compound	symmetry	system	expt.	theory	remark	result
CdF6Pt	R-3	neutral cadmium-site vacancy (V_Cd), supercell of 32 atoms	-	r2SCAN	-	net spin moment of the cell 2 μB; largest spin moment on one atom 0.242 μB
rock-salt TiC	Fm-3m	(110) surface, 15.3 Å film	TiC (Fm-3m): mean surface energy 1.19 J/m² (face)	PBEsol	doubtful: it includes the strain energy of another functional's geometry	surface energy 3.93 J/m²
HfTiSi4	F222	-	-	AM05	doubtful: it includes the strain energy of another functional's geometry	formation energy -0.67 eV per atom
AlAs2B (11-20)	R3m	12.8 Å thick	-	LAK	-	ionization energy 4.95 eV
CoMn (110)	Pm-3m	6.0 Å thick	-	optB86b-vdW	-	density of states within about 0.2 eV of the Fermi level 1.226 states/eV per atom; spin polarisation near the Fermi level 24.16 %; largest spin moment on one atom 3.145 μB
SnGe2O6	C2	-	-	r2SCAN	-	lattice constant a 9.161 Å; lattice constant b 4.939 Å; lattice constant c 5.852 Å
FeAl2B6	C2/m	neutral B vacancy (site 1 of 3), 27-atom cell	-	PBEsol	-	mean outward shift of the defect site's first shell of neighbours 0.051 Å; largest shift of a host atom 0.171 Å
ZrTiNO	R3m	-	-	LAK	-	density of states within about 0.4 eV of the Fermi level 0.396 states/eV per atom
KNdO2	R-3m	-	-	MACE-MPA-0 (machine-learned potential)	-	volume 18.4 Å³ per atom
NbO4Ti	Pc	-	-	PET-OMat-S (machine-learned potential)	-	shear modulus (Hill average) 88.10 GPa; Young's modulus (Hill average) 230.1 GPa; highest zone-centre vibration of the computed cell 631.2 cm⁻¹; Poisson's ratio (Hill average) 0.306; longitudinal speed of sound in a polycrystal 8.018 km/s; transverse speed of sound in a polycrystal 4.241 km/s
GePtZr (110)	F-43m	4.3 Å thick	-	PBE	doubtful: the gap is so narrow that the bands may be crossed or inverted	calculated smallest direct gap 0.299 eV
AsNb2P	Imm2	tellurium substituting for phosphorus (Te_P), 1 in every 9 substituted	-	PBE+rVV10L	doubtful: the average over energy may be far from the value at the Fermi level itself, and can even change the other way	density of states within about 0.4 eV of the Fermi level 0.293 states/eV per atom
Mo6SnS8	R-3	Cl substituting for S (3-fold site), 1 in 16	-	LDA	doubtful	density of states within about 0.4 eV of the Fermi level 0.412 states/eV per atom
Co3Cu	I4/mmm	(100) surface, 3.5 Å film	-	PBEsol	-	density of states within about 0.2 eV of the Fermi level 1.154 states/eV per atom; spin polarisation near the Fermi level -66.70 %; largest spin moment on one atom 1.754 μB
PbSn	R-3m	-	-	PBE	doubtful: the k-mesh, or the interpolation on it, may be too coarse	density of states within about 0.4 eV of the Fermi level 0.671 states/eV per atom
C2CoN2S2	C2/m	-	-	r2SCAN+rVV10	-	magnetic moment 0.33 μB per atom